Computed values

Calculations on an isolated pair of neutral Au and Tl atoms (lowest electronic state found, positive if the Tl end is positive) with scalar-relativistic r²SCAN yield a dipole moment μ at an interatomic distance of 1.6 Å of 0.43 D, a dipole moment μ at an interatomic distance of 1.8 Å of 0.61 D, a dipole moment μ at an interatomic distance of 2 Å of 0.97 D, a dipole moment μ at an interatomic distance of 2.2 Å of 1.51 D and a dipole moment μ at an interatomic distance of 2.4 Å of 2.22 D.
Calculations on gaseous GeHMe2Cl (name: chlorodimethylgermane) with ωB97M-V without VV10//ωB97X-D3(BJ) yield a μ of 2.74 D.
With ωB97M-V without VV10//ωB97X-D3(BJ), we obtain for gaseous ScCl2(SH) (name: dichloro(sulfanyl)scandium) a μ of 0.60 D.
With scalar-relativistic r²SCAN, we obtain for a pair of neutral Se and Cs atoms in vacuum (lowest electronic state found, positive when Cs carries the partial positive charge) a dipole moment μ at an interatomic distance of 1.3 Å of 0.77 D, a dipole moment μ at an interatomic distance of 1.4 Å of 1.21 D, a dipole moment μ at an interatomic distance of 1.5 Å of 1.72 D, a dipole moment μ at an interatomic distance of 1.6 Å of 2.29 D, a dipole moment μ at an interatomic distance of 1.8 Å of 1.55 D and a dipole moment μ at an interatomic distance of 2 Å of 3.58 D.
Calculations on gaseous Si(tBu)F2 (name: (tert-butyl)difluorosilicon) with ωB97M-V without VV10//ωB97X-D3(BJ) yield a μ of 2.36 D.
With PBE0-D3(BJ), we obtain for gaseous GaBr3(AsH3) an electric dipole moment of 5.08 D, an energy of the highest occupied molecular orbital of -8.07 eV, a calculated ΔE_HOMO-LUMO of 6.30 eV, a zero-point correction of 70.9 kJ mol⁻¹, a standard molar entropy at 298 K of 439 J/(mol K) and a harmonic vibrational frequency of the most intense IR band of 880 cm-1.
Calculations on an isolated pair of neutral K and Y atoms (lowest electronic state found, positive if the Y end is positive) with scalar-relativistic r²SCAN yield a dipole moment μ at an interatomic distance of 2 Å of -2.93 D, a dipole moment μ at an interatomic distance of 2.2 Å of -3.57 D, a dipole moment μ at an interatomic distance of 2.4 Å of -4.24 D, a dipole moment μ at an interatomic distance of 2.6 Å of -4.72 D, a dipole moment μ at an interatomic distance of 2.8 Å of -5.06 D and a dipole moment μ at an interatomic distance of 3 Å of -5.38 D.
With ωB97M-V without VV10//ωB97X-D3(BJ), we obtain for gaseous Sb2 (name: diantimony) a μ of 0.00 D.
Calculations on gaseous Ir(C5Me5)(allyl)(C2F5) (C2F5 has SMILES F[C-](F)C(F)(F)F) (from the crystal with space group P-1, 4 formula units per primitive cell) with rev-vdW-DF2 yield a dipole moment μ of 7.00 D and an average length of the Ir–C bonds of 2.200 Å.
With scalar-relativistic r²SCAN, we obtain for a pair of neutral Cr and Tl atoms in vacuum (lowest electronic state found, positive when Tl carries the partial positive charge) a dipole moment μ at an interatomic distance of 1.3 Å of -0.16 D, a dipole moment μ at an interatomic distance of 1.4 Å of -2.60 D, a dipole moment μ at an interatomic distance of 1.5 Å of -2.95 D, a dipole moment μ at an interatomic distance of 1.6 Å of -0.43 D, a dipole moment μ at an interatomic distance of 1.8 Å of -0.81 D and a dipole moment μ at an interatomic distance of 2 Å of -1.11 D.
Calculations on gaseous Ru(OH)2 (name: dihydroxoruthenium) with ωB97M-V without VV10//ωB97X-D3(BJ) yield a μ of 1.75 D.
With PBE0-D3(BJ), we obtain for gaseous WCl2 (remark: a ground state's spin is unsure) an electric dipole moment of 1.43 D, an energy of the highest occupied molecular orbital of -6.08 eV, a calculated ΔE_HOMO-LUMO of 2.79 eV, a zero-point correction of 5.1 kJ mol⁻¹, a standard molar entropy at 298 K of 319 J/(mol K) and a harmonic vibrational frequency of the most intense IR band of 397 cm-1.
With PBE0-D3(BJ), we obtain for gaseous BMe3(SMe2) an electric dipole moment of 4.07 D, an energy of the highest occupied molecular orbital of -7.43 eV, a calculated ΔE_HOMO-LUMO of 7.07 eV, a zero-point correction of 505.2 kJ mol⁻¹, a standard molar entropy at 298 K of 425 J/(mol K) and a harmonic vibrational frequency of the most intense IR band of 3084 cm-1.
Calculations on gaseous Mo(NMe2)2 (name: bis(dimethylamido)molybdenum) with ωB97M-V without VV10//ωB97X-D3(BJ) yield a μ of 0.72 D.
With scalar-relativistic r²SCAN, we obtain for a pair of neutral P and Mn atoms in vacuum (lowest electronic state found, positive when Mn carries the partial positive charge) a dipole moment μ at an interatomic distance of 0.2 Å of -3.91 D, a dipole moment μ at an interatomic distance of 0.25 Å of -0.80 D, a dipole moment μ at an interatomic distance of 0.3 Å of -1.28 D, a dipole moment μ at an interatomic distance of 0.35 Å of -1.06 D, a dipole moment μ at an interatomic distance of 0.4 Å of -1.07 D and a dipole moment μ at an interatomic distance of 0.45 Å of 0.69 D.
With ωB97X-D3(BJ), we obtain for gaseous Hf(OSi(OH)(OSiH3)2)(CH3O)3 a dipole moment μ of 2.14 D.
With rev-vdW-DF2, we obtain for gaseous RhF6 (from the crystal with space group Pnma, 4 formula units per primitive cell, hypothetical packing copied from the Ir analogue) a dipole moment μ of 0.00 D, a lowest harmonic frequency ω_min of 191 cm-1 and an average length of the Rh–F bonds of 1.851 Å.
With PBE0-D3(BJ), we obtain for gaseous CoCp(CO)(NCMe) (NCMe: acetonitrile) (remark: a ground state's spin is unsure) an electric dipole moment of 5.37 D, an energy of the highest occupied molecular orbital of -4.78 eV, a calculated ΔE_HOMO-LUMO of 4.23 eV, a zero-point correction of 369.0 kJ mol⁻¹, a standard molar entropy at 298 K of 455 J/(mol K) and a harmonic vibrational frequency of the most intense IR band of 2069 cm-1.
With ωB97M-V without VV10//ωB97X-D3(BJ), we obtain for gaseous Mo(C2H4)(CO) (name: carbonyl(ethylene)molybdenum) (remark: a ground state's spin is unsure) a μ of 0.30 D.
With ωB97M-V without VV10//ωB97X-D3(BJ), we obtain for gaseous Ir(C5Me5)(CO) (name: carbonyl(pentamethylcyclopentadienyl)iridium) (remark: a ground state's spin is unsure) a μ of 4.09 D.
With PBE0-D3(BJ), we obtain for gaseous RuCpI(CO)2 an electric dipole moment of 5.81 D, an energy of the highest occupied molecular orbital of -6.22 eV, a calculated ΔE_HOMO-LUMO of 4.38 eV, a zero-point correction of 271.3 kJ mol⁻¹, a standard molar entropy at 298 K of 447 J/(mol K) and a harmonic vibrational frequency of the most intense IR band of 2105 cm-1.
Calculations on a pair of neutral Te and Cs atoms in vacuum (lowest electronic state found, positive when Cs carries the partial positive charge) with scalar-relativistic r²SCAN yield a dipole moment μ at an interatomic distance of 0.8 Å of -0.33 D, a dipole moment μ at an interatomic distance of 0.9 Å of 0.81 D, a dipole moment μ at an interatomic distance of 1 Å of 1.26 D, a dipole moment μ at an interatomic distance of 1.1 Å of 1.99 D, a dipole moment μ at an interatomic distance of 1.2 Å of 2.56 D and a dipole moment μ at an interatomic distance of 1.3 Å of 2.71 D.
Calculations on an isolated pair of neutral Nb and I atoms (lowest electronic state found, positive if the I end is positive) with scalar-relativistic r²SCAN yield a dipole moment μ at an interatomic distance of 2.4 Å of -2.67 D.
With rev-vdW-DF2, we obtain for gaseous AsCl3 (from the crystal with space group P212121, 4 formula units per primitive cell) a dipole moment μ of 1.64 D, a lowest harmonic frequency ω_min of 136 cm-1 and an average length of the As–Cl bonds of 2.201 Å.
With scalar-relativistic r²SCAN, we obtain for a pair of neutral He and Cs atoms in vacuum (lowest electronic state found, positive when Cs carries the partial positive charge) a dipole moment μ at an interatomic distance of 1.4 Å of 2.31 D, a dipole moment μ at an interatomic distance of 1.5 Å of 1.80 D, a dipole moment μ at an interatomic distance of 1.6 Å of 1.22 D, a dipole moment μ at an interatomic distance of 1.8 Å of 0.12 D, a dipole moment μ at an interatomic distance of 2 Å of -0.69 D and a dipole moment μ at an interatomic distance of 2.2 Å of -1.22 D.
With ωB97X-D3(BJ), we obtain for gaseous MoO(CH3)F3 a dipole moment μ of 1.86 D.
With rev-vdW-DF2, we obtain for gaseous Al(iPr-amd)3 (from the crystal with space group R3, 1 formula unit per primitive cell, hypothetical packing copied from the In analogue, an ordered model of a disordered crystal) a dipole moment μ of 0.19 D, a lowest harmonic frequency ω_min of 24 cm-1 and an average length of the Al–N bonds of 2.029 Å.
Calculations on gaseous [BH2(OH)]2 with PBE0-D3(BJ) yield an electric dipole moment of 0.00 D, an energy of the highest occupied molecular orbital of -8.02 eV, a calculated ΔE_HOMO-LUMO of 7.69 eV, a zero-point correction of 203.5 kJ mol⁻¹, a standard molar entropy at 298 K of 279 J/(mol K) and a harmonic vibrational frequency of the most intense IR band of 2608 cm-1.
Calculations on gaseous Pt(Me-amd)2 (Me-amd: N,N'-dimethylacetamidinato) with PBE0-D3(BJ) yield an electric dipole moment of 0.00 D, an energy of the highest occupied molecular orbital of -4.63 eV, a calculated ΔE_HOMO-LUMO of 4.43 eV, a zero-point correction of 690.4 kJ mol⁻¹, a standard molar entropy at 298 K of 571 J/(mol K) and a harmonic vibrational frequency of the most intense IR band of 1628 cm-1.
With scalar-relativistic r²SCAN, we obtain for a pair of neutral Co and Ge atoms in vacuum (lowest electronic state found, positive when Ge carries the partial positive charge) a dipole moment μ at an interatomic distance of 2 Å of -0.95 D.
Calculations on gaseous AsCl2 with PBE0-D3(BJ) yield an electric dipole moment of 1.55 D, an energy of the highest occupied molecular orbital of -6.62 eV, a calculated ΔE_HOMO-LUMO of 3.27 eV, a zero-point correction of 5.9 kJ mol⁻¹, a standard molar entropy at 298 K of 300 J/(mol K) and a harmonic vibrational frequency of the most intense IR band of 402 cm-1.
With ωB97M-V without VV10//ωB97X-D3(BJ), we obtain for gaseous Se(NMe2)2 (name: bis(dimethylamido)selenium) a μ of 1.77 D.